Computed values

Within r²SCAN, the Y-Pd-Ga compound Y₃Pd₅Ga₆ [Pmmn] is found to have a density of electronic states at εF of 0.46 per eV per atom. Within r²SCAN, Zr₄SnC₂Bi [P-6m2] is found to have a density of electronic states at εF of 0.44 per eV per atom. Yb₃Re₂O₁₀ (ytterbium rhenium oxide) [C2/m] was studied in r²SCAN, where its density of electronic states at εF equals 0.94 per eV per atom. the Ca-Zn compound CaZn₃ [Cmcm] was studied in r²SCAN, where its density of electronic states at εF equals 0.47 per eV per atom. the Sc-Pt-Cu compound Sc₈PtCu₂ [C2/m] was studied in r²SCAN, where its density of electronic states at εF equals 0.50 per eV per atom. Within r²SCAN, the Ti-Mn-Ir compound Ti₄MnIr [P4/mmm] is found to have a density of electronic states at εF of 0.96 per eV per atom. Within r²SCAN, MgAuGe [F-43m] is found to have a density of electronic states at εF of 0.34 per eV per atom. YCoNiP₂ (yttrium cobalt nickel phosphide) [I-4m2] was studied in r²SCAN, where its density of electronic states at εF equals 0.36 per eV per atom.